Simulation summary

Within PBEsol, GaTi2 [No. 194] (under biaxial strain of -1.5% in the (0001) plane) is found to have an electronic density of states near the Fermi level (within about 0.2 eV) of 1.085 states/eV per atom, a Drude plasma energy ħω_p averaged over directions of 3.612 eV, an ωp (basal plane) of 2.996 eV, an ωp ∥ c of 4.603 eV, a ⟨ρλ⟩ (orientational average) of 10.46 10⁻¹⁶ Ω m² and a product of resistivity and electron mean free path in the ab plane of 14.05 10⁻¹⁶ Ω m².

Within LDA, B2 CdSr (+2.25% shear deformation between [001] and [110]) is found to have an electronic density of states near the Fermi level (within about 0.2 eV) of 0.640 states/eV per atom, a mean Fermi speed of 5.908 10⁵ m/s, a strain energy per atom of 1.189 meV/atom and a τ_shear of 0.578 GPa.

Within PBEsol, Hf4CN3 [No. 221] is found to have an electronic density of states near the Fermi level (within about 0.2 eV) of 0.256 states/eV per atom, a modulus of rigidity (Hill average) of 190.4 GPa, an E_Hill of 466.4 GPa, a c11 of 627.4 GPa, a c12 of 110.4 GPa and a c44 of 154.9 GPa.

Cu2AgGe [No. 225] was studied in MS2, where its electronic density of states near the Fermi level (within about 0.2 eV) equals 0.234 states/eV per atom and its mean Fermi speed equals 10.03 10⁵ m/s.